Simulation summary

Cs2Cu2TiSe4 (P42/mcm)
functional: r2SCAN+rVV10
average electron effective mass: 1.00 m_0

LiO2RbZn (I-4m2)
functional: r2SCAN meta-GGA
average electron effective mass: 0.36 m_0

AgBi3Se5 (C2/m)
functional: r2SCAN+rVV10
average electron effective mass: 0.26 m_0

C2H7N4NaO2 (Pnma)
functional: r2SCAN+rVV10
average electron effective mass: 6.10 m_0

Ta3NbS6 (P6322)
functional: r2SCAN meta-GGA
average electron effective mass: 1.10 m_0

CaInF5 (C2/c)
functional: r2SCAN meta-GGA
average electron effective mass: 0.66 m_0

Cs2RbMgH5 (Immm)
functional: r2SCAN meta-GGA
average electron effective mass: 0.58 m_0

Cs2KMnCl6 (I4/mmm)
functional: r2SCAN+U+rVV10
average electron effective mass: 1.60 m_0

YGaO3 (C2/c)
functional: r2SCAN meta-GGA
average electron effective mass: 0.44 m_0

Sr4As2O (P21/m)
functional: r2SCAN+rVV10
average electron effective mass: 0.21 m_0

Be2GeO7Sm2 (P-421m)
functional: r2SCAN meta-GGA
average electron effective mass: 0.53 m_0

Br3Li6N (P21/c)
functional: r2SCAN meta-GGA
average electron effective mass: 0.38 m_0

HfMgMnSe4 (Imma)
functional: r2SCAN meta-GGA
average electron effective mass: 0.52 m_0

CuLi2O4Si (I-42m)
functional: r2SCAN meta-GGA
average electron effective mass: 12.00 m_0

C8H8N4O2 (P-1)
functional: r2SCAN+rVV10
average electron effective mass: 4.30 m_0

C16H14N2O (P-1)
functional: r2SCAN+rVV10
average electron effective mass: 4.30 m_0